Computed values

a-HfO₂ (6.7 OH/nm²), trimethylgallium adsorbed on a full inhibitor layer of aniline (bound by aniline + OH* → C6H6N* + H2O; 4.2 per nm²), 1.19 nm² cell; transition-state theory on HSE06-D3(BJ)//r²SCAN+rVV10 (remark: not checked against measurements; one patch of a glass that a learned potential made; with estimated vibrations); Arrhenius Ea for molecular desorption at 250 °C: 0.47 eV; log10 of the rate constant for non-dissociative desorption in s⁻¹ at 150 °C: 10.5; log10 of the rate constant for non-dissociative desorption in s⁻¹ at 250 °C: 11.6; log10 of the rate constant for non-dissociative desorption in s⁻¹ at 350 °C: 12.3